## FeCo7 (space group Im-3m), (110) surface
r²SCAN results
surface energy per unit area: 2.5 J/m2

## (102)-oriented In2BeTe4 surface (space group I-4, no. 82)
r2SCAN+rVV10 results
surface energy per unit area: 0.5 J/m2

## (10-10)-oriented MgCsCl3 surface (space group P63/mmc, no. 194)
r2SCAN+rVV10 results
surface energy per unit area: 0.2 J/m2

## (0001)-oriented TlAlC2O6 surface (space group R-3, no. 148)
r²SCAN results
remark: may be polar
surface energy per unit area: 0.9 J/m2

## (110)-oriented Ta4HfBa3O15 surface (space group Pc, no. 7)
r²SCAN results
surface energy per unit area: 1.2 J/m2

## (0001)-oriented Pt2Si3 surface (space group P63/mmc, no. 194)
r²SCAN results
surface energy per unit area: 1.3 J/m2

## (1-10)-oriented HfNa2Si2O7 surface (space group P-1, no. 2)
r²SCAN results
surface energy per unit area: 0.9 J/m2

## Hf2Zn3 (space group Cmcm), (151) surface
r²SCAN results
surface energy per unit area: 1.8 J/m2

## (103)-oriented Ni2GdP2 surface (space group I4/mmm, no. 139)
r²SCAN results
surface energy per unit area: 1.1 J/m2

## OsGe (space group P213), (100) surface
r²SCAN results
surface energy per unit area: 1.8 J/m2

## (211)-oriented NiHf2 surface (space group I4/mcm, no. 140), treated as non-magnetic
r²SCAN results
surface energy per unit area: 2.0 J/m2

## (01-15)-oriented GaCdSbS surface (space group R3m, no. 160)
r²SCAN results
remark: may be polar
surface energy per unit area: 0.7 J/m2

## (111)-oriented SiO2 surface (space group C2/m, no. 12)
r²SCAN results
surface energy per unit area: 1.1 J/m2
measured: SiO2 (amorphous): mean surface energy 0.259 J/m² (296 K, heat of solution)

## (215)-oriented OsMn4V5 surface (space group P4/mmm, no. 123)
r²SCAN results
surface energy per unit area: 2.6 J/m2

## (001)-oriented Mo4FeSr5O15 surface (space group C2/m, no. 12)
r²SCAN results
surface energy per unit area: 1.2 J/m2

## (110)-oriented Ni7Mg2 surface (space group C2/m, no. 12)
r²SCAN results
surface energy per unit area: 1.9 J/m2

## (012)-oriented CuBSeS surface (space group I212121, no. 24)
r²SCAN results
surface energy per unit area: 0.4 J/m2

## (10-17)-oriented InScTe3 surface (space group R3m, no. 160)
r²SCAN results
surface energy per unit area: 0.4 J/m2

## CaCuO2 (space group P4/mmm), (102) surface
r²SCAN results
surface energy per unit area: 1.2 J/m2

## Y5Mo2O12 (space group C2/m), (11-2) surface
r²SCAN results
surface energy per unit area: 1.0 J/m2

## W2Mn3Si (space group P63/mmc), (11-21) surface
r²SCAN results
surface energy per unit area: 2.6 J/m2

## Ba5Ru2O10 (space group P63/mmc), (11-22) surface
r²SCAN results
remark: perhaps lowered by a distortion
surface energy per unit area: 0.9 J/m2

## (100)-oriented CoV8 surface (space group I4/mmm, no. 139)
r²SCAN results
surface energy per unit area: 2.7 J/m2

## Sr2HfS4 (space group Pbca), (010) surface
r2SCAN+rVV10 results
surface energy per unit area: 0.6 J/m2